Within r2SCAN with HSE06 band edges, Ni vacancy in Ti2Ni2AlBi (space group I-42d) is found to have a ZPL of the conduction-band-to-defect transition (initial charge state +1) of 0.33 eV, a lattice relaxation energy for electron capture by the +1 charge state of 0.11 eV, a ⟨ħω⟩ (e⁻ capture, initial q = +1) of 25 meV, a lower bound on the electron–phonon coupling strength (Huang–Rhys S) for electron capture at defect charge +1 of 4.5, a classical CC-diagram barrier to nonradiative electron trapping by a defect of charge +1 of 0.11 eV and a peak emission energy Eem for electron capture at charge +1 (if radiative) of 0.22 eV.

An interstitial H atom (H_i) in orthorhombic K2Te3 (space group Pnma, no. 62) was studied in HSE06 hybrid DFT, where its E(+1/−1) - E_VBM equals 0.76 eV and its E_CBM - E(+1/−1) equals 0.50 eV.